1. La-Rh-Al-In compound La4Rh4AlIn (space group C2/m, #12): DFT (r2SCAN) density 8.073 g/cm³, mean distance to the nearest neighbour 2.738 Å, lattice constant a 9.895 Å, lattice constant b 6.031 Å, lattice constant c 7.647 Å, β of the conventional cell 91.34 °
2. In3Ga3PSb5 (space group Pmm2, #25): DFT (r2SCAN) density 6.771 g/cm³, mean distance to the nearest neighbour 2.859 Å, lattice constant a 5.554 Å, lattice constant b 5.605 Å, lattice constant c 9.402 Å, mean distance from the P site to its 6 nearest neighbours 2.866 Å
3. strontium arsenide (space group Fdd2, #43): DFT-PBEsol density 3.841 g/cm³, mean distance to the nearest neighbour 3.051 Å, lattice constant a 10.63 Å, lattice constant b 11.87 Å, lattice constant c 11.31 Å, shortest distance from Sr to another atom 3.043 Å
4. ScAuSn (space group P-62m): DFT (r2SCAN) density 9.455 g/cm³, mean distance to the nearest neighbour 2.785 Å, lattice constant a 7.324 Å, lattice constant c 4.090 Å, mean distance from the Sn site to its 10 nearest neighbours 3.060 Å